Calculated properties

When a Zn atom (bonded to 4 O; to 5 O without the defect; 2.35 Å from the defect) at an O vacancy (charge 0; the missing O was bonded to 1 In and 3 Zn; nearest metals In at 1.4 Å, Zn at 1.7 Å, Zn at 2.1 Å, Zn at 2.4 Å and Ga at 3.7 Å) in InGaZnO4 (amorphous, quench rate = 270 K/ps) is calculated with DFT (r2SCAN) (remark: not checked against measurements; a learned potential made the glass; with the core hole its sign may differ), the ΔE_B(Zn 1s, initial state) with respect to the pristine-film Zn average is 0.41 eV and the ΔE_B(Zn 1s, initial state) with respect to the same site in the defect-free cell is 0.79 eV.